DFT results

formula & system & functional & remark & est. post-escape outward K.E. of MoS (recoil energy 10.25 eV) [eV] & est. post-escape outward K.E. of MoS (recoil energy 13.15 eV) [eV] \\
\hline
S-modified Mo(100) (7.6 S nm⁻² added to the bare surface) & recoil ejection of MoS from the surface, whole MoS group kicked away from the surface along its normal, ligands shared with neighbours included, 9 Mo-Mo, 3 Mo-S and 4 S-Mo surface bonds, Mo 1.25 Å below the topmost atom, 0.79 nm² slab cell at 0 K & r2SCAN molecular dynamics & not checked against measurements & 0.55 & 3.81 \\